First-principles data

r2SCAN+rVV10 run on hydrogen-terminated 4H-SiC(0001) with one Si-H bond per top-layer Si atom, etch step (*C)3SiH + H2O(g) → (*C)2SiH(OH) + *CH (H2O breaking the Si-C back bond), supercell cross-section 0.98 nm² (remark: on the hexagonally stacked one of this polytype's two terraces; charges from the smooth valence density) finished: Bader charge of the reacting C atom at the transition state = -2.58 e, Bader charge of the reacting Si atom at the transition state = 2.79 e, Bader charge of the reacting O atom at the transition state = -1.40 e, Bader charge of the reacting H atom at the transition state = 0.52 e
r2SCAN+rVV10 run on bare W(110), reaction Hf(MeCp)2Me(OMe) → C14H19HfO* + H* (by C-H scission; Hf(MeCp)2Me(OMe) = methoxo(methyl)bis(methylcyclopentadienyl)hafnium) at a full inhibitor layer of acetic acid (bound by AcOH → C2H3O2* + ½ H2; 7.4 per nm²), less one molecule per cell,, 1.48 nm² cell (remark: an unconfirmed saddle) finished: Bader charge of the reacting C atom at the transition state = -0.07 e, Bader charge of the reacting H atom at the transition state = -0.23 e
r2SCAN+rVV10 run on bare Ru(0001), reaction RuCpEt(CO)2 → Ru(C5H5)Et(CO)* + CO* (RuCpEt(CO)2 = dicarbonyl(cyclopentadienyl)(ethyl)ruthenium) at a full inhibitor layer of bis(dimethylamino)dimethylsilane (bound by SiMe2(NMe2)2 → SiC6H17N2* + ½ H2; 1.9 per nm²), less one molecule per cell,, 1.57 nm² cell (remark: an unconfirmed saddle) finished: Bader charge of the reacting C atom at the transition state = 0.73 e
r2SCAN+rVV10 run on non-crystalline SiO2 with 4.1 surface OH groups per square nanometer, reaction [C4H10O2Si]H* + RuO4 → [C4H10O2Si]ORuO2(OH)* at a full inhibitor layer of butyltrihydroxysilane (bound by Si(nBu)(OH)3 + H* → SiC4H11O2* + H2O; 2.8 per nm²), simulation cell cross-section 1.45 nm² (remark: one patch of a glass that a learned potential made; the slab has a lower form) finished: Bader charge of the reacting C atom at the transition state = -0.82 e, Bader charge of the reacting H atom at the transition state = 0.41 e
r2SCAN+rVV10 run on Mo(110) (clean surface), reaction Mo(CO)6 → Mo(CO)5* + CO* at a full inhibitor layer of butanal (bound by butanal → C4H7O* + ½ H2; 5.9 per nm²), less one molecule per cell,, simulation cell cross-section 1.54 nm² finished: Bader charge of the reacting C atom at the transition state = 0.62 e
r2SCAN+rVV10 run on clean TiN(100), reaction benzaldehyde → C7H5O* + H* (by C-H scission, on the surface's metal atoms), simulation cell cross-section 1.16 nm² finished: Bader charge of the reacting C atom at the transition state = 0.63 e, Bader charge of the reacting H atom at the transition state = -0.40 e